Compound; Symmetry; Case; Method; Remark; Result
Ti2Co3Ge; P63/mmc; (10-10) surface, 8.3 Å film; r²SCAN; -; DOS near EF (about ±0.2 eV) 1.097 states/eV per atom
CdB2; P6/mmm; -; WC; -; DOS near EF (about ±0.4 eV) 0.243 states/eV per atom
CdRbSe2Tl(0 1 0) surface; C2/m; 6.6 Å film; HISS; -; computed energy band gap 2.5 eV
Hf3ZrMn2GaSb2; Amm2; -; HSE06; not the ground state; computed energy band gap 0.0 eV
Ga6Al2P7Sb; P1; neutral Ga-on-P antisite (site 7 of 7), 32-atom cell, from the pure elements; LDA; doubtful: it includes the strain energy of another functional's geometry; formation energy 2.2 eV
Ba3NiN2O; P4/mmm; P substituting for N, 1 in 8; r2SCAN+rVV10; -; "total spin magnetic moment of the cell 8 μB; largest on-site spin moment 1.094 μB"
MgTi2Zr3; P4/mmm; neutral Zr on the Mg site (ZrMg), 24-atom cell, from the pure elements; r2SCAN+SOC; doubtful: it includes the strain energy of another functional's geometry; formation energy 0.8 eV
IrLa4PdTe2; P2/m; neutral vacant La site (VLa) (next to 1 Ir, 2 Pd and 3 Te), 32-atom cell, from the pure elements; vdW-DF2; doubtful: it includes the strain energy of another functional's geometry; formation energy 2.1 eV